Simulation summary

| formula | space group | lab value | method | low-frequency dielectric constant |
|---|---|---|---|---|
| ice XI (dihydrogen monoxide) | - | H2O (ice, P63/mmc): static permittivity = 97.5 (253 K) | DFT-r2SCAN | 2.9 |
| ZnSc2S4 thiospinel | - | - | r2SCAN+rVV10 | 15.2 |
| LiAlBr4 | Cmcm | - | DFT-r2SCAN | 8.1 |
| CsTaB2O6 | Pmn21 | - | DFT-r2SCAN | 14.1 |
| CsNaHfF6 | F-43m | - | r2SCAN+rVV10 | 5.0 |
| Na4Si5O12 | Ima2 | - | r2SCAN+rVV10 | 4.8 |
| sodium metaantimonite (NaSbO2) | C2/c | - | DFT-HSE06 | 10.8 |
| PbGe2S3 | P21/c | - | r2SCAN+rVV10 | 23.8 |
| potassium isocyanate (KOCN) | R3m | - | DFT-r2SCAN | 3.8 |
| Ba2CaPbF8 | I4/mmm | - | DFT-r2SCAN | 14.7 |
| Cs2TiAs2 | Ibam | - | r2SCAN+rVV10 | 15.4 |
| potassium pentavanadate (K3V5O14) | P31m | - | DFT-r2SCAN | 17.7 |
| diboron trioxide (B2O3) | C2 | B2O3 (amorphous): static permittivity = 3.2 (trace sodium oxide impurity) | r2SCAN+rVV10 | 2.9 |
| ScZr2O5Br | P21/m | - | HSE06+D3 | 14.2 |
| LiSnBr3 | R3c | - | DFT-r2SCAN | 12.8 |
| ZrO2 | Pca21 | ZrO2 (phase not stated): static permittivity = 25 (approximate value) | DFT-r2SCAN | 25.8 |
| RhIrI4Cl2 | C2 | - | r2SCAN+rVV10 | 7.0 |
| Ca3Sc2Ti3O12 | Ia-3d | - | DFT-r2SCAN | 13.3 |
| SnGeTe2 | P21/m | - | r2SCAN+rVV10 | 30.4 |
| lithium aluminum hexafluoride (Li3AlF6) | R-3 | - | DFT-PBEsol | 8.3 |
| dibarium silicide (Ba2Si) | Fm-3m | - | DFT-HSE06 | 17.2 |
| Rb3BiBr6 | P42/m | - | r2SCAN+rVV10 | 11.1 |
| rubidium hexafluoronickelate(IV) (Rb2NiF6) | Fm-3m | - | DFT-r2SCAN | 4.6 |
| double perovskite Ca2ScSbO6 | - | - | DFT-r2SCAN | 17.7 |